As measured, Bi2 Rh1 (phase not stated) has a band gap of 0 eV (a metal, no gap). Within rev-vdW-DF2, Bi2 Rh1 (C2/m) is found to have a calculated bandgap energy of 0.00 eV.